Formula  Space group  Case  Method  Theoretical band gap by G0W0 to which the spectrum is moved [eV]
Cd(OH)Cl  P63mc  gap: G0W0, wavelength: 589, thickness: 500  G0W0@r2SCAN  4.93